Computed values

* reaction Cu(acac)2* → Cu(acac)* + acac* on Al-terminated θ-CuAl2(001) precovered with 1.1 acac per nm², 1.83 nm² cell, acac: acetylacetonate: rev-vdW-DF2 (remark: this method missed its lab check on clean surfaces' barriers; it may split as it lands; the saddle has no imaginary mode on a rigid slab) activation barrier from the adsorbed reactant 0.08 eV
* Hf₀.₅Zr₀.₅O₂:Tb (Pca2₁, 6.25% cation-site substitution, 1.56% of O sites vacant for charge balance), unstressed, disorder represented by a single Hf₁₅Zr₁₅Tb₂O₆₃ quasirandom cell: r²SCAN+rVV10 effective coordination number of Tb 6.4, mean bond length of Tb 2.281 Å, effective coordination number of Hf 6.7, mean bond length of Hf 2.131 Å, effective coordination number of Zr 6.6, mean bond length of Zr 2.142 Å
* BPSG dielectric containing three boron and two phosphorus atoms per 14 silicon atoms (represented by Si₂₈B₆P₄O₇₅), one NO molecule, at one cell's bottleneck, in a ring of 7 Si, 1 B, 1 P and 9 O atoms, centred 2.21 Å from the nearest atom of the undisturbed glass, closest contact N to B 2.52 Å, at the transition state: r²SCAN+rVV10 (remark: the glass is a bond-switching model; the search can miss sites where the gas takes an electron or reacts) Bader charge of the molecule -0.01 e, share of the free molecule's spin that stays on it 0.96, bond length in the molecule 1.164 Å, largest displacement of an atom of the glass 0.44 Å, strain energy of the glass 0.27 eV
* reaction CO* → C* + O* on Si/Ti-terminated C54-TiSi2(131) (axes a < b < c): harmonic transition-state theory on rev-vdW-DF2 (remark: this method missed its lab check on barriers) log10 of the forward rate constant in s⁻¹ (200 °C) 2.8, log10 of the forward rate constant in s⁻¹ (300 °C) 4.5, log10 of the forward rate constant in s⁻¹ (400 °C) 5.8, log10 of the reaction probability per collision from the gas (300 °C) 0.0
* diamond-cubic Ge (Fd3̄m), Cr at an interstitial site, at the measured lattice, charge +1, spin 5/2, about Td symmetry, nucleus: Ge with 4 Ge at 2.45 Å, 6.19 Å from the atom with the most spin, mean of 12 alike: r²SCAN on HSE06 geometries (remark: the isotropic part lacks core polarization) isotropic ⁷³Ge hyperfine coupling a -0.63 MHz, axial ⁷³Ge hyperfine coupling b (A∥ = a + 2b) -0.03 MHz
* beta-Ga₂O₃, complex of substitutional Be on the Ga site and substitutional Si on the Ga site, charge 0, on the Ga site with 4 O at 1.84 to 1.87 Å, atom: Be with 4 O at 1.65 to 1.78 Å, part of the defect: HSE06 ΔSCF on r²SCAN geometries (remark: such values missed their lab check, which had only other elements) core-level Be 1s binding-energy shift (relative to Be on Ga's site at charge -1) 0.70 eV
* pristine Pd(111), surface Pd atom (bonded to 9 Pd, and to F of the adsorbate; level with the adsorbate-free surface's top heavy atom; one of 6 alike) beside reacted XeF2 (split into Xe (on Pd) and 2 × F (on Pd)), surface concentration Γ = 0.95 nm⁻²: PBEsol ΔSCF on r²SCAN+rVV10 geometries (remark: its lab check passed, but had no case like this; other products may be lower) core-level Pd 3d5/2 binding energy (from the Fermi level, calibrated to one measured line) 334.80 eV, core-level Pd 3d5/2 binding-energy shift (relative to the substrate's own line) -0.29 eV
* amorphous In-Ga-O with In:Ga = 1:2, O atom (bonded to 1 In and 2 Ga; 2.79 Å from the defect) at an O vacancy holding one H (charge -1; as H on metal; the missing O was bonded to 2 In and 1 Ga; nearest metals Ga at 1.6 Å, In at 2.4 Å, In at 2.5 Å, Ga at 3.2 Å and Ga at 3.4 Å): r2SCAN (remark: such values missed their lab check; a learned potential made the glass; metals trap two of the electrons, and in HSE06 such forms are almost never as stable as charge +1; includes a lasting rearrangement of the glass) quadrupole coupling C_Q of ¹⁷O 5.17 MHz, field-gradient asymmetry η 0.10
* a shorted capacitor of wurtzite Zn0.67Mg0.33O (0001) between Ti-ended TiB2(0001) electrodes, 8 cation planes thick, ordered alloy with zigzag chains of the rarer cation, AlB2-type TiB2 strained to fit the film, single domain, planes counted from the interface that the polarization points away from: r²SCAN+rVV10 (remark: not checked against measurements; the electrode is strained by up to 7.3%; an interface reacted) density of states at the Fermi level in cation plane 1 0.055 per eV per cation, density of states at the Fermi level in cation plane 2 0.034 per eV per cation, density of states at the Fermi level in cation plane 3 0.010 per eV per cation, density of states at the Fermi level in cation plane 4 0.0025 per eV per cation, density of states at the Fermi level in cation plane 5 0.00079 per eV per cation, density of states at the Fermi level in cation plane 6 0.0044 per eV per cation
* a free-standing (100) film of 6 cation layers cut from polar orthorhombic (Pca21) HfO2, polar axis c, 1×2 cell, bare, doped with 2 Lu for Hf and 1 O vacancy per 51 Å² cell, dopants in the second cation layer: r²SCAN+rVV10 (remark: not checked against measurements; the k-mesh can miss a band edge; 4f levels left out) ionisation energy (face near the dopants) 7.26 eV, ionisation energy (far face) 7.67 eV, electron affinity (face near the dopants) 3.28 eV, electron affinity (far face) 3.69 eV, calculated band gap (counting any surface states) 3.98 eV
* Al1 Os1 (Pm3̄m), I diffusing interstitially, resting state: I_Al + kicked-out Al: RPBE + harmonic transition-state theory on rescaled r²SCAN geometries and vibrations (remark: not checked against measurements; the lowest interstitial has a host atom off its site, which may take a high barrier to reach; the small cell strains the interstitial, raising its energy; the small cell strains the saddle, raising its energy; one saddle of the network is mostly a move of host atoms, with an assumed prefactor; most of the impurity would be trapped at vacancies, so a measured diffusivity would be lower; reaching this path from the most stable site may cost more) log10 of the diffusivity in m²/s (100 °C) -19.8, log10 of the diffusivity in m²/s (400 °C) -14.3, log10 of the diffusivity in m²/s (800 °C) -11.8, activation energy of diffusion (Arrhenius slope at 400 °C) 0.91 eV, log10 of the diffusion prefactor D0 in m²/s (400 °C) -7.5
* gaseous TaCl4(NC4H8), name: tetrachloro(pyrrolidino)tantalum: binary-encounter-Bethe (BEB) theory on G0W0 levels//ωB97X-D3(BJ) (remark: not checked against measurements) total electron-impact ionization cross section at 70 eV 31.2 Å², total electron-impact ionization cross section at 100 eV 30.0 Å², total electron-impact ionization cross section at 200 eV 23.4 Å², total electron-impact ionization cross section at 500 eV 13.5 Å², total electron-impact ionization cross section at 1000 eV 8.16 Å²
* F-covered GaN(0001) having three F atoms for each four uppermost Ga, reaction Ga* + F* + Si(CH3)3(OCH3)(g) → Ga(OCH3)* + SiF(CH3)3(g) at a top Ga atom (originally bonded to 3 N and 3 F), cell area 1.40 nm²: ωB97M-V//r²SCAN+rVV10 (remark: not checked against measurements; the polar slab has an unscreened field) reaction energy of the ligand's uptake -0.78 eV
* bare alpha-Al₂O₃ (0001), S atom (in F3S; bonded to 3 F, and to O of the surface) of reacted SF4 (split into F3S (on O) and F (on Al)), surface concentration Γ = 0.73 nm⁻²: r²SCAN ΔSCF on r²SCAN+rVV10 geometries (remark: not checked against measurements; other products may be lower; less sure, as electrons probably drifted into a level that the hole pulls down) core-level S 2p3/2 binding-energy shift (relative to S bonded to 4 F in gaseous SF4) -2.44 eV, final-state (screening) part of the S 2p3/2 shift (relative to S bonded to 4 F in gaseous SF4) -2.01 eV
* GaP (F-43m) with 6.25% of the P atoms replaced by Ge (1.5×10²¹ cm⁻³), periodic neutral impurities, r2SCAN lattice of the undoped host, spin-orbit coupling neglected: LAK on r²SCAN geometries (remark: not checked against measurements) shift on doping of the lowest level into which the valence band edge splits -0.669 eV, spectral weight of the lowest level into which the valence band edge splits 16 %, shift on doping of the second-lowest level into which the valence band edge splits 0.351 eV, spectral weight of the second-lowest level into which the valence band edge splits 82 %
* TS of the protolysis B(CH₃)₃(g) + HBr(g) → BBr(CH₃)₂(g) + CH₄(g), on the singlet surface: ωB97X-D3(BJ) H-C distance (forming bond) 1.43 Å, H-C Mayer bond order (forming bond) 0.33
* a 3-atom Ru cluster on Si(100)-(2×1), with one OH and one H on each dimer, and every OH on the same side of the row, lowest form found, including any reaction with the surface: PBEsol (remark: the same calculation in r2SCAN+rVV10 missed its lab check; may include a change of the surface itself; an atom lies within the surface; the lowest form lies wholly beneath the top layer; it reacts with the surface, and a lower structure may well be missing) binding energy per atom against isolated adatoms (positive if bound) 0.51 eV, energy per atom relative to the bulk metal 0.42 eV
* cubic Y₂O₃ (Ia3̄), substitutional Fe on the Y site, charge +1, spin 2, on the Y site with 6 O at a mean 2.28 Å, about Ci symmetry, nucleus: Y with 6 O at 2.25 to 2.43 Å, 3.48 Å from the atom with the most spin, mean of 2 alike: HSE06 (remark: hardly checked against measurements for such a metal; the isotropic part lacks core polarization) isotropic ⁸⁹Y hyperfine coupling a -0.96 MHz, axial ⁸⁹Y hyperfine coupling b (A∥ = a + 2b) -0.16 MHz
* AlAs (F-43m) with Zn on 1.56% of the Al sites (3.4×10²⁰ cm⁻³), periodic array of neutral dopants, at the undoped r2SCAN lattice, no spin-orbit coupling: r2SCAN (remark: the same calculation in HSE06 missed its lab check) calculated change in the band gap on doping (between the host-like band edges) -0.048 eV
* bare tetragonal SrTiO3(001), TiO2-ended, ordered monolayer of the sulfonic acid C18H38O3S (R-SO3H → RSO3* + H*, R = octadecyl, H* on a surface anion), 2.2 molecules per square nanometre, with 2 in the computational cell: rev-vdW-DF2 (remark: this kind of calculation missed its lab check; such tilts were far too large) mean tilt of the tails from the surface normal 65.5 degrees
* HfSiO4 (I41/amd), Si on Hf's site next to a vacancy of Hf, charge 0, spin 1, about C1 symmetry, nucleus: Si with 4 O at 1.60 to 1.70 Å, 4.42 Å from the atom with the most spin: r²SCAN on HSE06 geometries (remark: the isotropic part lacks core polarization) isotropic ²⁹Si hyperfine coupling a 16.9 MHz, axial ²⁹Si hyperfine coupling b (A∥ = a + 2b) -0.47 MHz
* non-crystalline SiO₂ carrying 4.1 OH per nm² of surface, P atom (in ClP; bonded to Cl, and to 2 O of the surface) of the adsorbed product of the step O-H* + O-PCl2* → (O)2PCl* + HCl (earlier: PCl3 binds at O-H and loses Cl as HCl), surface concentration Γ = 0.69 nm⁻²: HSE06 ΔSCF on r²SCAN+rVV10 geometries (remark: not checked against measurements; one small patch, and a learned potential made the glass; the surface is metastable, as it has a lower form; the product may have lower forms) core-level P 2p3/2 binding-energy shift (relative to P bonded to 3 Cl in gaseous PCl3) -0.52 eV
* step SiH₄* + Br* -> SiH₃* + HBr* on Si-terminated tetragonal MoSi₂(112) at 6.5 Br per nm² precoverage, A = 1.24 nm²: RPBE//rev-vdW-DF2 (remark: the surface itself rearranges; the layer has a lower arrangement that the search missed; the layer rearranges into a higher form than its reference, and a lower one may exist) activation barrier from the separately adsorbed reactants 2.51 eV
* W(NtBu)2(NMe2)2 adsorbed on a free monolayer of MoS2, with one top S in 16 missing, not dissociated, surface concentration 0.72E14 cm-2: r²SCAN+rVV10 (remark: not checked against measurements; the gap nearly closes, so it's sensitive to the cell and method) adsorption energy (negative if bound) -0.90 eV